DFT results

We ran r²SCAN with spin–orbit coupling on mobile electrons in ZrTi2O6 (Cm, No. 8) and found that its thermopower S with 1e+18 carriers/cm³ at 300 K is -648 μV/K, its thermopower S with 1e+19 carriers/cm³ at 300 K is -450 μV/K, its thermopower S with 1e+20 carriers/cm³ at 300 K is -256 μV/K and its thermopower S with 1e+21 carriers/cm³ at 300 K is -92 μV/K. When mobile electrons in RhBO3 (R-3c, No. 167) is calculated with HSE06 with spin–orbit coupling, the thermopower S with 1e+18 carriers/cm³ at 300 K is -666 μV/K, the thermopower S with 1e+19 carriers/cm³ at 300 K is -468 μV/K, the thermopower S with 1e+20 carriers/cm³ at 300 K is -276 μV/K and the thermopower S with 1e+21 carriers/cm³ at 300 K is -125 μV/K.